1. intermetallic Sr₂IrRhZn₄ [Amm2, orthorhombic], +3.38% shear deformation between [001] and [100]: MS0 density of states within about 0.2 eV of the Fermi energy 0.493 states/eV per atom
2. palladium platinum silicide PdPt₂Si₄ [R-3m, rhombohedral], ε_biax = -0.8% in the (0001) plane: r2SCAN density of states within about 0.2 eV of the Fermi energy 0.307 states/eV per atom, total energy per atom referenced to zero strain 2.081 meV per atom, avg. in-plane stress (+ = tension) -2.615 GPa
3. vanadium monoselenide (VSe) [P6₃/mmc, hexagonal], +2.4% (10-10) biaxial strain, out-of-plane dimension fixed: LDA (remark: not the ground state) density of states within about 0.2 eV of the Fermi energy 1.133 states/eV per atom, average v_F 2.016 10⁵ m/s, spin polarisation near the Fermi level 66.10 %, max. atomic spin moment m_s 2.937 Bohr magnetons
4. TiNi3SiGe [P-6m2], at 6 GPa: LAK density of states within about 0.2 eV of the Fermi energy 0.632 states/eV per atom
5. intermetallic Li₃Ag₂Cu [Amm2, orthorhombic], ε_biax = -3% in the (001) plane: mBEEF density of states within about 0.2 eV of the Fermi energy 0.305 states/eV per atom
6. dicobalt boride (Co₂B) [P6₃/mmc, hexagonal], at the lattice parameters of Pt₂B: r2SCAN density of states within about 0.2 eV of the Fermi energy 0.703 states/eV per atom, spin polarisation near the Fermi level -49.84 %, single-crystal elastic constant C11 -183.4 GPa, single-crystal elastic constant C12 112.3 GPa, single-crystal elastic constant C13 -45.50 GPa, single-crystal elastic constant C33 -85.37 GPa
7. OsAl2B2 [P4/mbm]: HSE06 density of states within about 0.2 eV of the Fermi energy 0.149 states/eV per atom, Voigt–Reuss–Hill shear modulus 132.1 GPa, Young's modulus (Voigt–Reuss–Hill average) 336.1 GPa, single-crystal elastic constant C11 592.8 GPa, single-crystal elastic constant C12 111.7 GPa, single-crystal elastic constant C13 90.31 GPa
8. A15 Nb3Sn [Pm-3n]: HSE06 (remark: doubtful: the cell's symmetry or starting geometry may have kept it from a lower structure) density of states within about 0.2 eV of the Fermi energy 1.238 states/eV per atom
9. intermetallic Ni₅Ag₂Sn [I4/mmm, tetragonal], at the lattice parameters of Ni₅Cu₂Sn: PBEsol density of states within about 0.2 eV of the Fermi energy 0.876 states/eV per atom
10. intermetallic V₂Au [C2/m, monoclinic]: HISS density of states within about 0.2 eV of the Fermi energy 0.516 states/eV per atom
11. silver copper tin selenide AgCu₂SnSe₄ [I-42m, tetragonal]: PBEsol density of states within about 0.2 eV of the Fermi energy 0.521 states/eV per atom
12. intermetallic Ba₂AuAg₃Pb₄ [P-4m2, tetragonal]: AM05 density of states within about 0.2 eV of the Fermi energy 0.511 states/eV per atom
13. Na2CoNiO4 [C2/m], +3.6% shear strain between [100] and [010]: PBEsol density of states within about 0.2 eV of the Fermi energy 0.345 states/eV per atom, spin polarisation near the Fermi level 98.76 %, max. atomic spin moment m_s 0.808 Bohr magnetons, total energy per atom referenced to zero strain 2.587 meV per atom, tangential stress 2.474 GPa
14. Ag4In3Sn2Sb [P3m1]: LDA density of states within about 0.2 eV of the Fermi energy 0.389 states/eV per atom
15. NiAuAg3In [P-6m2], on the lattice of NiAuCu3In: PBEsol density of states within about 0.2 eV of the Fermi energy 0.317 states/eV per atom
16. intermetallic Ag₃Bi₂ [C2/m, monoclinic], at the lattice parameters of Ag₃In₂: WC density of states within about 0.2 eV of the Fermi energy 0.386 states/eV per atom
17. intermetallic Rh₇Al [Fm-3m, cubic]: r2SCAN density of states within about 0.2 eV of the Fermi energy 0.944 states/eV per atom, Voigt–Reuss–Hill shear modulus 146.2 GPa, Young's modulus (Voigt–Reuss–Hill average) 370.5 GPa, single-crystal elastic constant C11 398.6 GPa, single-crystal elastic constant C12 198.4 GPa, single-crystal elastic constant C44 188.5 GPa
18. zirconium iridium antimonide Zr₆IrSb₂ [P-62m, hexagonal], ε_biax = -1.2% in the (0001) plane: MS-PBEl density of states within about 0.2 eV of the Fermi energy 0.831 states/eV per atom
19. hcp copper, ε_biax = +1.5% in the (0001) plane: M11-L density of states within about 0.2 eV of the Fermi energy 0.282 states/eV per atom, average v_F 11.62 10⁵ m/s
20. intermetallic W₂CoPt₂Ni [P4mm, tetragonal]: MGGAC density of states within about 0.2 eV of the Fermi energy 0.614 states/eV per atom, spin polarisation near the Fermi level -10.38 %, max. atomic spin moment m_s 2.009 Bohr magnetons
21. PbAgCs₂Br₅Cl [I4mm, tetragonal]: HSE03 density of states within about 0.2 eV of the Fermi energy 0.135 states/eV per atom
22. strontium magnesium gold silicide SrMgAuSi₂ [I-4m2, tetragonal]: LDA density of states within about 0.2 eV of the Fermi energy 0.236 states/eV per atom
23. intermetallic AlCo₃ [Pm-3m, cubic], ε_biax = -1.5% in the (001) plane: PBEsol+SOC density of states within about 0.2 eV of the Fermi energy 1.591 states/eV per atom, max. atomic spin moment m_s 1.325 Bohr magnetons, highest atom-resolved orbital moment m_L in absolute value 0.081 Bohr magnetons
24. SnSeTe [C2/m, monoclinic], ε_biax = +1% in the (100) plane: PBEsol (remark: doubtful: the average over energy may be far from the value at the Fermi level itself, and can even change the other way) density of states within about 0.2 eV of the Fermi energy 0.452 states/eV per atom